First-principles data

Mg2RhIn3 (space group R-3m) was studied in BEEF-vdW, where its density of states within about 0.4 eV of the Fermi energy equals 0.422 states/eV per atom.

Within r²SCAN, Ag10PtAu (space group Fmmm) is found to have a density of states within about 0.4 eV of the Fermi energy of 0.264 states/eV per atom.

Zn3PtSn8 (space group Pm-3m) was studied in optB88-vdW (remark: doubtful), where its density of states within about 0.4 eV of the Fermi energy equals 0.531 states/eV per atom.

Within HISS, TiSi5Mo2Ru4 (space group I4/mmm) is found to have a density of states within about 0.4 eV of the Fermi energy of 0.365 states/eV per atom.